Simulation summary

crystal	symmetry	system	functional	remark	result	measured
amorphous InGaZnO4	-	O atom (bonded to 1 In and 2 Ga; 2.69 Å from the defect) at an O vacancy holding two H (charge +2; as one H on metal and a hydroxyl; the missing O was bonded to 3 In and 1 Zn; nearest metals Zn at 1.7 Å, In at 2.2 Å, In at 2.3 Å, In at 2.5 Å and Zn at 3.0 Å)	r²SCAN	not checked against measurements; a learned potential made the glass; without the cell's charged background, about 0.2 eV higher per unit of positive charge; with the core hole its sign may differ	ΔE_B(O 1s, initial state) with respect to the pristine-film O average -0.30 eV; initial-state O 1s core-level binding energy shift relative to the same atom in the defect-free structure 0.18 eV	-
hydroxylated β-Ga2O3(010) (starting terminal/bridging OH = 5.8/5.8 nm⁻²) with F substituting for OH at a coverage of 11.6 F nm⁻²	-	reaction OH(surface) + 1/2 F2(g) → F(surface) + 1/2 O2(g) + 1/2 H2(g), cell area 1.37 nm²	r²SCAN+rVV10	not checked against measurements; a rebuilt layer, which a real surface needn't reach	mean energy of reaction for building up this coverage from zero -0.46 eV	-
gaseous Mo(OMe)4	-	name: tetramethoxomolybdenum	ωB97M-V//ωB97X-D3(BJ)	a ground state's spin is unsure	multiplicity of the electronic ground state 1	-
gas-phase dissociation IrCp(CO)(NH3)⁻ (in loosely held pieces) → IrCp(NH3)⁻ (rearranged) + CO	-	-	ωB97M-V//ωB97X-D3(BJ)	not checked against measurements	D(0 K) 2.87 eV	-
pristine Cu(111)	-	reaction Ru(EtCp)2 → C14H17Ru* + H* (by C-H scission; Ru(EtCp)2 = bis(ethylcyclopentadienyl)ruthenium) at a full inhibitor layer of butylphosphonic acid (bound by BuPO3H2 → PC4H10O3* + ½ H2; 5.4 per nm²), 1.48 nm² surface unit cell, gas-phase pressure of 10 Pa	transition-state theory on r²SCAN+rVV10	not checked against measurements; a surface atom is drawn up, over an unknown barrier; from a constrained structure, not a true saddle; with estimated vibrations	Arrhenius activation energy referenced to the adsorbed state at 250 °C 3.72 eV; lg(A/s⁻¹) for the forward reaction of the adsorbed reactant, T = 250 °C 13.9; log10(k/s⁻¹) from the adsorbed state at 250 °C -21.9; log10 γ (γ = reaction probability per collision) at 250 °C -35.5	-
zincblende Ge0.5Si0.5	-	Mn(Ge)	DD-RSH-CAM	-	nearest-neighbour Mn–Si distance, charge state 0 2.47 angstrom; off-center distance of the Mn dopant, charge state 0 0.05 angstrom; nearest-neighbour Mn–Si distance, charge state -1 2.44 angstrom; off-center distance of the Mn dopant, charge state -1 0.07 angstrom; nearest-neighbour Mn–Si distance, charge state -2 2.41 angstrom; off-center distance of the Mn dopant, charge state -2 0.13 angstrom	-
the reaction CH3C(CH2)O* → CH2C(CH2)O* + H* on Ru(10-15)	-	-	RPBE//rev-vdW-DF2	not checked against measurements	reaction energy for separately adsorbed reactants and products -0.08 eV	-
dissociative electron ionisation of an isolated PCl2(SH) molecule giving neutral PCl(SH), Cl⁺ and 2 outgoing electrons	-	-	CCSD(T)//ωB97X-D3(BJ)	not checked against measurements	thermochemical threshold E_th(0 K) 16.10 eV	-
dangling bond on a Ga atom back-bonded to two As and one O, near the interface between Al2O3 and GaAs(001) terminated by Ga	-	0.8 Å into the GaAs from interface 1, the upper cation-terminated (001) face of GaAs against Al2O3, total charge 0, reaction: Ga-H + HF → Ga-F + H2	HSE	one path at one site in one model; the start was held apart, and is no minimum; a doubtful saddle; no saddle lies above both ends; not checked against measurements	energy barrier from the initial state to the transition state 0.00 eV	-
(0001)-oriented wurtzite AlN between short-circuited (110)-oriented NbN electrodes	-	8 cation layers, rock-salt NbN strained to match the film, abrupt interfaces, single domain, layers numbered along the polarization direction	r²SCAN+rVV10	not checked against measurements	DOS at the Fermi level in cation layer 1 0.0031 per eV per cation; DOS at the Fermi level in cation layer 2 0.00027 per eV per cation; DOS at the Fermi level in cation layer 3 3.4e-05 per eV per cation; DOS at the Fermi level in cation layer 4 8.3e-06 per eV per cation; DOS at the Fermi level in cation layer 5 3.4e-05 per eV per cation; DOS at the Fermi level in cation layer 6 0.00024 per eV per cation	-
the reaction IrCp(CO)2(g) + 23/2 O3(g) → Ir(s) + 5 CO2(g) + 2 CO(g) + H2(g) + 23/2 O2(g) + 3/2 H2O(g)	-	-	rev-vdW-DF2	this method missed its lab check, putting depositions too far uphill	reaction energy from total electronic energies -37.90 eV; Gibbs reaction energy at 200 °C, all gases at 1 bar each -43.64 eV; Gibbs reaction energy at 300 °C, all gases at 1 bar each -44.83 eV; Gibbs reaction energy at 400 °C, all gases at 1 bar each -46.00 eV	-
wurtzite ZnO alloyed with Cd at 50% of the cation sites	-	zero pressure, single Zn24Cd24O48 SQS realization, lowest switching path found with all atoms free to move independently, 48 f.u.	GGA-PBEsol	not checked against measurements	polarization switching barrier 46.1 meV per formula unit	-
ZnSe	-	Fe(Zn), chemical potentials referenced to the elemental phases	rev-vdW-DF2 with HSE06 band edges	not checked against measurements	formation energy for E_F in the middle of the band gap 1.58 eV; favored charge state for the Fermi level at the gap center 0.00 e	-
4H-SiC	P63mc	4H polytype	HSE06 (partly with r²SCAN force constants) + Boltzmann transport (3- and 4-phonon and isotope scattering)	not checked against measurements	phonon thermal conductivity normal to the c-axis at 300 K 505 W/m-K; κ_ph(300 K) along c 404 W/m-K	thermal conductivity 345 W/(m K) (4H, single crystal, along c, 300 K, semi-insulating)
a free-standing (001) film of 6 cation layers cut from monoclinic (P21/c) Hf0.5Zr0.5O2	-	Hf and Zr in alternate planes, at -1.5% biaxial strain, bare	r²SCAN+rVV10	not checked against measurements	mean bond distance from O to its 2 nearest-neighbor cations at the surface where the vacuum level is higher 2.02 angstrom; mean QTAIM charge of O coordinated by 2 cations at the surface with the higher vacuum level -1.27 e; mean bond distance from O to its 3 nearest-neighbor cations at the surface where the vacuum level is higher 2.06 angstrom; mean QTAIM charge of O coordinated by 3 cations at the surface with the higher vacuum level -1.28 e; mean bond distance from O to its 4 nearest-neighbor cations at the surface where the vacuum level is higher 2.23 angstrom; mean QTAIM charge of O coordinated by 4 cations at the surface with the higher vacuum level -1.36 e	-
hydroxylated α-Al2O3(0001) termination with 15.3 μ-OH/nm²	-	C atom (bonded to 2 H, N and C; one of 4 alike) of intact adsorbed Zr(NEtMe)4, 0.73 nm⁻² coverage	PBEsol ΔSCF on r²SCAN+rVV10 geometries	not checked against measurements	core-level C 1s binding-energy shift (relative to C bonded to 2 H, N and C in gaseous Zr(NEtMe)4) -1.01 eV	-